Computed values

When a η′-Cu₆Sn₅(001)/cubic Laves phase HfMo₂(110) junction is calculated with r2SCAN+rVV10, the separation work is 3.60 J/m², the shortest nearest-neighbour distance across the interface is 2.56 Å and the ΔΦ (Cu₆Sn₅ relative to HfMo₂) is 0.38 eV.

When RuAl(110) bonded to C54-type TiSi₂(010) is calculated with r2SCAN+rVV10 (remark: this method failed its lab check), the ideal work of separation (W_sep) is 4.14 J/m², the work of adhesion Wad (at most 2γ_metal) is 4.14 J/m² and the equilibrium wetting angle θeq is 58 deg.

We ran r2SCAN+rVV10 on P63/mmc WS2(0001) on F-43m InAs(111)A and found that its separation work is 0.34 J/m², its shortest nearest-neighbour distance across the interface is 3.27 Å and its interfacial dipole shift is 0.12 eV.

We ran r2SCAN+rVV10 on a trigonal SrSb₂O₆(11-20)/cubic CaF₂(110) junction and found that its separation work is 0.93 J/m², its shortest nearest-neighbour distance across the interface is 2.03 Å and its interfacial dipole shift is 2.05 eV.